| Crystal | Symmetry | Method | Remark | ΔE_mix vs. I-4m2 BaRuRhP2 and I-4m2 BaOsRhP2 [meV/atom] |
|---|---|---|---|---|
| Ba3Os2RuRh3P6 | F222 | BEEF-vdW | doubtful: it includes the strain energy of another functional's geometry | -1.729 |